## interstitial H in amorphous In-Sn oxide (In:Sn = 5:1), 155-atom sample no. 5, Fermi level at the conduction band minimum, against ½H2
DD-PBE0 results
remark: a learned potential made the glass; not checked against measurements
formation energy E^f[X^q] of the lowest-energy site, q = +1: -1.42 eV
lowest formation energy over sites at charge -1, considering only hydride configurations at -1: 1.29 eV
formation energy at the energetically preferred site for a hydroxyl beside a pair of trapped electrons, net charge -1: 0.57 eV